compound & space group & system & method & ΔEf [eV] \\
\hline
ordered GaAs0.875P0.125 & F-43m & V_Ga^0 center, Ga-rich growth conditions & r²SCAN & 3.70 \\
perovskite DyFeO3 & - & V_O^0 center, O-rich growth conditions & r²SCANh & 5.19 \\
CaNiSi2O6 & C2/c & V_Ni^0 center, Ni-rich growth conditions & r²SCAN+U & 6.00 \\
UFeIr2 & P4/mmm & neutral Fe vacancy, Fe-rich & r²SCAN & 1.02 \\
Heusler Au2ZrIn & - & V_Zr^0 center, Zr-rich growth conditions & r²SCAN & 1.35 \\
Mg3MoN4 & Pmn21 & neutral N vacancy, N-rich & r²SCAN & 3.70 \\
Sr3B2S6 & C2/c & neutral B vacancy, B-rich & r²SCANh & 3.02 \\
Dy2AlS & Cmcm & V_Al^0 center, Al-rich growth conditions & r²SCAN & 1.65 \\